Calculated properties

With TASK, we obtain for an In vacancy near the interface of Al2O3 on As-terminated In0.5Ga0.5As(001) (5.4 Å into the In0.5Ga0.5As from interface 2, the lower As-terminated (001) face of In0.5Ga0.5As against Al2O3, at a site bonded to 4 As) (remark: one site in one model; one charge is only metastable; the same calculation in HSE06 missed its lab check) a transition level above valence band of In0.5Ga0.5As (0/-1) of -0.01 eV, a transition level above valence band of In0.5Ga0.5As (-1/-2) of 0.97 eV and a transition level above valence band of In0.5Ga0.5As (-1/-3) of 0.86 eV.
With HSE06, we obtain for a Ga vacancy near the interface of pseudomorphic In0.5Ga0.5As on InP(001) (5.2 Å into the In0.5Ga0.5As from interface 1, at a site bonded to 4 As) (remark: one site in one model; one charge is only metastable; the defect moves or rebonds away from this site; not converged with the cell's size; this method missed its lab check) a transition level above valence band of In0.5Ga0.5As (+1/-3) of 0.56 eV, a transition level below conduction band of In0.5Ga0.5As (+1/-3) of -0.05 eV, a transition level above valence band of InP (+1/-3) of 1.03 eV and a transition level below conduction band of InP (+1/-3) of 0.30 eV.